Calculated properties

EuB2C2 [I4/mcm]; DFT-r2SCAN; magnetic moment 0.0 μB per atom